With DD-PBE0, we obtain for hydrogen interstitial (H_i) in amorphous In-Hf oxide with In:Hf = 5:1 (155-atom sample no. 4, Fermi level at the conduction band minimum, against ½H2) (remark: a learned potential made the glass; the activation energy is too high, to judge by measurements on In-Ga-Zn oxides) a combined formation (lowest) and long-range migration energy, E_f + Eb, in the +1 charge state of 0.48 eV. With HSE06 (relaxed in HSE06), we obtain for interstitial hydrogen in amorphous indium aluminum zinc oxide (In:Al:Zn = 3:1:2) (154-atom sample no. 6, Fermi level at the conduction band minimum, against ½H2) (remark: a learned potential made the glass; the activation energy is too high, to judge by measurements on In-Ga-Zn oxides) a combined formation (lowest) and long-range migration energy, E_f + Eb, in the +1 charge state of 0.19 eV. Calculations on interstitial H in amorphous Ga-Zn oxide (Ga:Zn = 2:1) (168-atom sample no. 7, Fermi level at the conduction band minimum, against ½H2) with HISS (remark: a learned potential made the glass; the activation energy is too high, to judge by measurements) yield a combined formation (lowest) and long-range migration energy, E_f + Eb, in the +1 charge state of 1.13 eV. With DD-PBE0, we obtain for interstitial hydrogen in amorphous indium hafnium zinc oxide (In:Hf:Zn = 3:1:2) (145-atom sample no. 5, Fermi level at the conduction band minimum, against ½H2) (remark: a learned potential made the glass; the activation energy is too high, to judge by measurements on In-Ga-Zn oxides) a combined formation (lowest) and long-range migration energy, E_f + Eb, in the +1 charge state of 0.87 eV. With r2SCAN, we obtain for hydrogen interstitial (H_i) in amorphous In-Si oxide with In:Si = 14:1 (152-atom sample no. 4, Fermi level at the conduction band minimum, against ½H2) (remark: a learned potential made the glass; the activation energy is too high, to judge by measurements on In-Ga-Zn oxides) a combined formation (lowest) and long-range migration energy, E_f + Eb, in the +1 charge state of -0.30 eV.